{"formula": "ScCoTe", "sg": "F-43m, cubic", "case": "(110)-oriented surface, 4.2 Å film", "xc": "PBEsol", "ionization energy [eV]": 3.51}
{"formula": "HfSiO4", "sg": "Cmmm", "case": "(010) surface, 6.5 Å film", "xc": "LDA", "ionization energy [eV]": 7.61}